Calculated properties

HfPd12In3 (P4/mmm) | MS1 | density of states within about 0.4 eV of the Fermi level 0.655 states/eV per atom
LaZnHfAs3 (P21/m), neutral As-on-Zn antisite, 24-atom cell | PBEsol | density of states within about 0.4 eV of the Fermi level 0.277 states/eV per atom
L12 TiAl3 (Pm-3m) | HSE06 | density of states within about 0.4 eV of the Fermi level 0.441 states/eV per atom
NbFe2 (Fd-3m), Zn(Fe) center, 1-in-16 replacement | r²SCAN | density of states within about 0.4 eV of the Fermi level 1.010 states/eV per atom | spin polarisation near the Fermi level 26.67 % | largest spin moment on one atom 2.458 μB
Fe2Co5Ni5 (C2/m) | PBEsol | density of states within about 0.4 eV of the Fermi level 1.057 states/eV per atom | spin polarisation near the Fermi level -55.35 % | largest spin moment on one atom 2.647 μB
HfTiInAl (P4mm), neutral V(Al) center, supercell size: 32 atoms | r²SCAN | density of states within about 0.4 eV of the Fermi level 0.769 states/eV per atom
YPd2Al3 (P6/mmm) | r²SCAN | density of states within about 0.4 eV of the Fermi level 0.388 states/eV per atom
TiMo2NbC4 (P-1), neutral V(C) center (next to 3 Mo, 2 Nb and 1 Ti), supercell size: 32 atoms | HSE06 | density of states within about 0.4 eV of the Fermi level 0.219 states/eV per atom
AuAl (P4/nmm) | PBEsol | density of states within about 0.4 eV of the Fermi level 0.266 states/eV per atom
Mg2CuGa8 (Cmmm), Cd substituting for Ga (site 1 of 3), 1 in 24 | N12 | density of states within about 0.4 eV of the Fermi level 0.365 states/eV per atom
Ca4HfNb3N8 (R-3m) | r²SCAN | density of states within about 0.4 eV of the Fermi level 0.295 states/eV per atom
SrAg4Zn (P-6m2) | r²SCAN-L | density of states within about 0.4 eV of the Fermi level 0.400 states/eV per atom